Q: What does HSE06 on r²SCAN+rVV10 geometries give for a SrTiO₃/LaAlO₃ superlattice (perovskite structure, (111) orientation) (alternating 1 and 1 cation planes, zero stress) (remark: not checked against measurements)?
A: The energy with respect to 0.5 SrTiO₃ + 0.5 LaAlO₃ in their perovskite phases is 51.2 meV per formula unit.